Formula, Symmetry, Case, Theory, Remark, Surface energy [J/m²]
LiLa3SnTe3, Pm-3m, (110) surface, r2SCAN+rVV10, -, 0.78
AgAu2TaSe4(100) surface, P-42m, -, r2SCAN+rVV10, -, 0.42
Hf3ZrO(110) surface, Cm, -, r2SCAN, -, 2.10
Ti3Fe3AlSb3(031) surface, Imm2, spin-paired calculation, r2SCAN, may be polar, 1.55
EuAg12Cd11Ga12Te36(11-1) surface, Cm, -, r2SCAN+rVV10, -, 0.46
CaLa3Hf2Ru2O12(1-10) surface, P1, -, r2SCAN, -, 1.40
zinc silicon diphosphide (ZnSiP2), Pca2_1, (111) slab, r2SCAN, may be polar, 1.12
YPd6Sn(331) surface, Fm-3m, -, r2SCAN, -, 1.52